Calculated properties

Al2BaO6Zr [R32, rhombohedral] | SCAN (remark: doubtful: it includes the strain energy of another functional's geometry) | formation energy from the elements: -3.23 eV per atom
CsLaO2 [P63/mmc] | MACE-MPA-0 (machine-learned potential) | formation energy from the elements: -2.71 eV per atom
Sn3CdO4 [P4mm] | DFT (LDA) | formation energy from the elements: -1.47 eV per atom
AlNbSb2Cl2 [P2/m] | PBE+D3(BJ) | formation energy from the elements: -0.39 eV per atom
C5Si3Ta2 [R3m, rhombohedral] | DFT-PBEsol | formation energy from the elements: -0.04 eV per atom
Ga2InO6Sc [P-3m1, trigonal] | RPBE (remark: doubtful: it includes the strain energy of another functional's geometry) | formation energy from the elements: -1.97 eV per atom
Al3AsPSb [P3m1, trigonal] | PET-OMAD-S (machine-learned potential) | formation energy from the elements: -0.32 eV per atom
AgAl2Co [P4/mmm, tetragonal] | r²SCAN+rVV10 | formation energy from the elements: -0.30 eV per atom
NbO6PbTi2 [P4/mmm, tetragonal] | DFT-r2SCAN (remark: doubtful: it includes the strain energy of another functional's geometry) | formation energy from the elements: -2.30 eV per atom
PbHfTa2Se8 [Cm] | DFT-r2SCAN (remark: doubtful: it includes the strain energy of another functional's geometry) | formation energy from the elements: -0.77 eV per atom
HgY [Pm-3m, cubic] | DFT-r2SCAN | formation energy from the elements: -0.61 eV per atom
Ge4PbSi3 [Amm2, orthorhombic] | AM05 (remark: doubtful: it includes the strain energy of another functional's geometry) | formation energy from the elements: 0.16 eV per atom
N2NbTi [Imma, orthorhombic] | DFT-PBE | formation energy from the elements: -1.31 eV per atom
Zn2As2O7 [C2/m] | PW91 (remark: doubtful: it includes the strain energy of another functional's geometry) | formation energy from the elements: -1.11 eV per atom
AsIn3P2 [P3m1, trigonal] | PET-OMAD-S (machine-learned potential) | formation energy from the elements: -0.20 eV per atom
F12K2TlV3 [R-3m, rhombohedral] | PBE+U | formation energy from the elements: -3.10 eV per atom
AsCa4NaO3 [P-6m2, hexagonal] | DFT-r2SCAN | formation energy from the elements: -2.07 eV per atom
B2CrW [Amm2, orthorhombic] | DFT (LDA) | formation energy from the elements: -0.48 eV per atom
SnZrO3 [P4mm] | DFT-PBEsol | formation energy from the elements: -2.47 eV per atom
BiSbTe3 [R3m, rhombohedral] | PBE+D4 | formation energy from the elements: -0.17 eV per atom
CoFe6 [C2/m, monoclinic] | DFT-PBE | formation energy from the elements: -0.01 eV per atom
CoPt2NiSi4 [Pm] | DFT-r2SCAN | formation energy from the elements: -0.60 eV per atom
HfSe6Te2W3 [P3m1, trigonal] | MACE-MPA-0 (machine-learned potential) (remark: doubtful: it includes the strain energy of another functional's geometry) | formation energy from the elements: -0.54 eV per atom
Re2SeTe3 [P21/m] | optB88-vdW | formation energy from the elements: 0.04 eV per atom